Calculated properties

At the r2SCAN+rVV10 level, a shorted thin-film capacitor of wurtzite-structured Zn₀.₆₇Mg₀.₃₃O(0001) with Ti-terminated TiC(111) as top and bottom electrodes (thickness 8 cation planes, zigzag-ordered alloy, rock-salt TiC electrode strained to the film, single domain, plane 1 adjacent to the interface the polarization points away from) (remark: not checked against measurements; the electrode is strained by up to 6.1%; an interface reacted) shows a mean Bader charge per cation in cation plane 1 of 1.38 e, a mean Bader charge per cation in cation plane 2 of 1.39 e, a mean Bader charge per cation in cation plane 3 of 1.40 e, a mean Bader charge per cation in cation plane 4 of 1.40 e, a mean Bader charge per cation in cation plane 5 of 1.41 e and a mean Bader charge per cation in cation plane 6 of 1.40 e.